As2SeTe2 [C2/m]; PBE+D3 (remark: doubtful: it includes the strain energy of another functional's geometry); formation energy from the elements: 0.02 eV/atom
GeO6SiSn [P2]; DFT-PBE (remark: doubtful: it includes the strain energy of another functional's geometry); formation energy from the elements: -1.85 eV/atom
Ga4Se3S [P3m1]; PBE+D3(BJ); formation energy from the elements: -0.59 eV/atom
ordered Ge0.4Si0.6O2 [C2]; DFT-PBE (remark: doubtful: it relaxed to a cell whose proportions differ from the given one's by over 8%); formation energy from the elements: -2.29 eV/atom
InN3Y2 [C2/c]; DFT-PBEsol; formation energy from the elements: -1.19 eV/atom
MnO8SrV2 [P2_1/m]; PBE+U; formation energy from the elements: -2.29 eV/atom
MgZn3P2S [P4/mmm]; LAK (remark: doubtful: it includes the strain energy of another functional's geometry); formation energy from the elements: -0.19 eV/atom
CSiTaTi [R3m]; WC (remark: doubtful: it includes the strain energy of another functional's geometry); formation energy from the elements: -0.66 eV/atom
ordered InTe0.5S0.5 [Cm]; DFT-r2SCAN (remark: doubtful: it includes the strain energy of another functional's geometry); formation energy from the elements: -0.52 eV/atom
BiILaNa [P4/mmm]; rev-vdW-DF2 (remark: doubtful: it includes the strain energy of another functional's geometry); formation energy from the elements: -1.17 eV/atom
rock-salt InP; MACE-MPA-0 (machine-learned potential); formation energy from the elements: 0.00 eV/atom; vs measured: InP (F-43m): formation enthalpy = -88.7 kJ/mol (298 K)
ordered Hf0.5Zr0.5O2 [I4_1/a]; DFT-PBEsol; formation energy from the elements: -3.59 eV/atom
Cl2Co [C2/m]; PET-OMat-S (machine-learned potential) (remark: not the ground state; doubtful: it includes the strain energy of another functional's geometry); formation energy from the elements: -0.74 eV/atom; vs measured: Cl2Co (hexagonal, R-3m): formation enthalpy = -312.5 kJ/mol (298 K)
Ag3Fe2Pd3 [P4mm]; SevenNet-l3i5 (machine-learned potential); formation energy from the elements: 0.10 eV/atom
ordered PdGe0.5Si0.5 [Pmc2_1]; DFT-PBE (remark: doubtful: it includes the strain energy of another functional's geometry); formation energy from the elements: -0.46 eV/atom
GeMoSi5W2 [Cm]; DFT-r2SCAN; formation energy from the elements: -0.28 eV/atom
FeIrNi2 [Fm-3m]; SevenNet-0 (machine-learned potential); formation energy from the elements: 0.00 eV/atom
O6SnSr2Ta [P4/mmm]; LAK (remark: doubtful: it includes the strain energy of another functional's geometry); formation energy from the elements: -2.80 eV/atom
Sc3Zn2InO8 [Cm]; DFT-PBE; formation energy from the elements: -2.51 eV/atom
BiInSe2Te [R3m]; DFT (LDA); formation energy from the elements: -0.33 eV/atom
ordered Ga0.5Al0.25In0.25As0.25Sb0.75 [Cm]; r2SCAN+SOC (remark: doubtful: it includes the strain energy of another functional's geometry); formation energy from the elements: -0.27 eV/atom
CN3Nb2Ta2 [P-6m2]; PET-OMAD-S (machine-learned potential); formation energy from the elements: -0.98 eV/atom
B3Cd4O10Sb [Cm]; PBE+D4 (remark: doubtful: it includes the strain energy of another functional's geometry); formation energy from the elements: -1.73 eV/atom
ordered Ta0.5Nb0.5RuCo [Imm2]; r2SCAN+rVV10 (remark: doubtful: it includes the strain energy of another functional's geometry); formation energy from the elements: -0.05 eV/atom